Computed values

Ti4NO (P2/m) | r2SCAN meta-GGA | electronic DOS in a window of about ±0.2 eV centered on the Fermi energy 0.553 states/eV per atom | GH 130.2 GPa | isotropic Young's modulus in the Voigt–Reuss–Hill (VRH) scheme 320.1 GPa | VRH Poisson's ratio 0.229 | polycrystalline P-wave velocity 8.591 km s⁻¹ | speed of sound (shear waves, polycrystal) 5.093 km s⁻¹
Nb3VCN2 (Immm, No. 71) | r2SCAN meta-GGA | electronic DOS in a window of about ±0.2 eV centered on the Fermi energy 0.516 states/eV per atom
La3Zn2Ge (Cmmm, No. 65) | BEEF-vdW | electronic DOS in a window of about ±0.2 eV centered on the Fermi energy 0.938 states/eV per atom
In4GaAsSb4 (R3m), at 6 GPa | SCAN | electronic DOS in a window of about ±0.2 eV centered on the Fermi energy 0.031 states/eV per atom
PtPd2 (Cmcm, No. 63), ε_[001] = -4.5%, uniaxial | GGA-PBEsol | electronic DOS in a window of about ±0.2 eV centered on the Fermi energy 1.810 states/eV per atom | ΔE vs. the undeformed cell 8.398 meV/atom | longitudinal stress in uniaxial tension (+) or compression (−) -3.666 GPa
hexagonal WC, (11-20) plane strained biaxially by -3% | GGA-PBEsol | electronic DOS in a window of about ±0.2 eV centered on the Fermi energy 0.152 states/eV per atom | mean Fermi velocity ⟨vF⟩ 5.635 10⁵ m/s | ΔE vs. the undeformed cell 55.86 meV/atom | average of the two in-plane principal stresses (tension taken as positive) -29.97 GPa
VMoPd (P4/nmm, No. 129) | GGA-PBEsol | electronic DOS in a window of about ±0.2 eV centered on the Fermi energy 0.907 states/eV per atom | GH 79.71 GPa | isotropic Young's modulus in the Voigt–Reuss–Hill (VRH) scheme 214.6 GPa | C11 328.7 GPa | C12 209.4 GPa | C13 175.3 GPa
TiNbNi2Zn2 (P-3m1, No. 164), ε_[1-100] = +1%, uniaxial | optB88-vdW | electronic DOS in a window of about ±0.2 eV centered on the Fermi energy 0.466 states/eV per atom
ZrTaSnTe6 (P3m1) | vdW-DF-cx | electronic DOS in a window of about ±0.2 eV centered on the Fermi energy 0.540 states/eV per atom
LaAgTe (P4/nmm, No. 129), ε_[100] = +1.5%, uniaxial | HSE06 hybrid DFT | electronic DOS in a window of about ±0.2 eV centered on the Fermi energy 0.212 states/eV per atom | ΔE vs. the undeformed cell 0.855 meV/atom | longitudinal stress in uniaxial tension (+) or compression (−) 0.612 GPa
FeGaSi (F-43m, No. 216) | GGA-PBEsol | electronic DOS in a window of about ±0.2 eV centered on the Fermi energy 0.777 states/eV per atom | mean Fermi velocity ⟨vF⟩ 4.432 10⁵ m/s | GH 42.71 GPa | isotropic Young's modulus in the Voigt–Reuss–Hill (VRH) scheme 117.4 GPa | C11 207.2 GPa | C12 131.1 GPa
PdNiSn4 (R-3m, No. 166) | DFT-LDA | electronic DOS in a window of about ±0.2 eV centered on the Fermi energy 0.405 states/eV per atom
YNiRh (P-6m2, No. 187) | DFT-LDA (remark: doubtful: the average over energy may be far from the value at the Fermi level itself, and can even change the other way) | electronic DOS in a window of about ±0.2 eV centered on the Fermi energy 0.518 states/eV per atom
Mo2Co (I4/mcm, No. 140) | r2SCAN meta-GGA | electronic DOS in a window of about ±0.2 eV centered on the Fermi energy 0.983 states/eV per atom
BaMg2Cu2 (I4/mmm, No. 139), ε = +1.5% along [001], all other strain components zero | DFT-LDA | electronic DOS in a window of about ±0.2 eV centered on the Fermi energy 0.559 states/eV per atom | ΔE vs. the undeformed cell 0.916 meV/atom | longitudinal stress in uniaxial tension (+) or compression (−) 0.960 GPa
Y2Zn (I4/mcm, No. 140) | optB86b-vdW | electronic DOS in a window of about ±0.2 eV centered on the Fermi energy 1.834 states/eV per atom
HfFe4Pd (F-43m, No. 216), shear strain of +4.5% between the [110] and [001] directions | r2SCAN meta-GGA | electronic DOS in a window of about ±0.2 eV centered on the Fermi energy 0.715 states/eV per atom | spin polarisation near the Fermi level -65.11 % | maximum atom-resolved spin moment 2.676 μ_B | ΔE vs. the undeformed cell 7.903 meV/atom | τ 4.176 GPa
GeSi6C (R3m), at 5 GPa | HSE06 hybrid DFT | electronic DOS in a window of about ±0.2 eV centered on the Fermi energy 0.019 states/eV per atom
L12 Fe3Ga, (001) plane strained biaxially by +2% | LAK | electronic DOS in a window of about ±0.2 eV centered on the Fermi energy 0.611 states/eV per atom | mean Fermi velocity ⟨vF⟩ 3.794 10⁵ m/s | spin polarisation near the Fermi level -46.02 % | maximum atom-resolved spin moment 2.848 μ_B | ΔE vs. the undeformed cell -0.394 meV/atom | average of the two in-plane principal stresses (tension taken as positive) -0.436 GPa [lab value: unstrained Fe3Ga (Fm-3m): ordered moment 2.18 μB (for Fe, 298 K, site D)]
Ti2TaCu3 (Pmmm) | HSE12s (remark: doubtful: it relaxed to a cell whose proportions differ from the given one's by over 8%) | electronic DOS in a window of about ±0.2 eV centered on the Fermi energy 0.716 states/eV per atom
VRu2Si (Fm-3m), at 7.5 GPa | WC (remark: not the ground state) | electronic DOS in a window of about ±0.2 eV centered on the Fermi energy 0.782 states/eV per atom | mean Fermi velocity ⟨vF⟩ 2.122 10⁵ m/s | spin polarisation near the Fermi level 71.48 % | maximum atom-resolved spin moment 0.751 μ_B
MoRu3 (Pmmn, No. 59) | MS-PBEl | electronic DOS in a window of about ±0.2 eV centered on the Fermi energy 0.948 states/eV per atom
V4In2CO (P-3m1, No. 164) | HSE06 hybrid DFT | electronic DOS in a window of about ±0.2 eV centered on the Fermi energy 0.455 states/eV per atom
Y3Au2Ga (P4/mmm, No. 123) | HSE03 | electronic DOS in a window of about ±0.2 eV centered on the Fermi energy 0.440 states/eV per atom
Pd3S (Cmcm, No. 63) | HSE06 hybrid DFT | electronic DOS in a window of about ±0.2 eV centered on the Fermi energy 0.190 states/eV per atom
FePtNi (I4mm, No. 107), (110) plane strained biaxially by +2.4% | SCAN | electronic DOS in a window of about ±0.2 eV centered on the Fermi energy 0.680 states/eV per atom | mean Fermi velocity ⟨vF⟩ 4.762 10⁵ m/s | spin polarisation near the Fermi level -52.14 % | maximum atom-resolved spin moment 3.175 μ_B
HfAuCu (P4/nmm, No. 129) | optB86b-vdW | electronic DOS in a window of about ±0.2 eV centered on the Fermi energy 0.489 states/eV per atom
CaZrSb (P4/nmm, No. 129) | r2SCAN meta-GGA | electronic DOS in a window of about ±0.2 eV centered on the Fermi energy 0.306 states/eV per atom | ħω_p (directional average) 2.647 eV | ωp (basal plane) 3.221 eV | direction-averaged ρλ 36.42 10⁻¹⁶ Ω m² | resistivity–mean free path product in the basal plane 24.61 10⁻¹⁶ Ω m²
Eu4MgSe2Te3 (R3m, No. 160) | MGGAC | electronic DOS in a window of about ±0.2 eV centered on the Fermi energy 1.315 states/eV per atom | spin polarisation near the Fermi level 99.76 % | maximum atom-resolved spin moment 6.603 μ_B
VIr2Zn (P4/mmm, No. 123), at p = 4 GPa | HSE06 hybrid DFT | electronic DOS in a window of about ±0.2 eV centered on the Fermi energy 0.489 states/eV per atom | mean Fermi velocity ⟨vF⟩ 6.126 10⁵ m/s
GaSb3STe5 (R3m) | DFT-LDA | electronic DOS in a window of about ±0.2 eV centered on the Fermi energy 0.156 states/eV per atom
HfCuSi2 (P4/nmm), -1.2% biaxial strain in the (001) plane | WC | electronic DOS in a window of about ±0.2 eV centered on the Fermi energy 0.370 states/eV per atom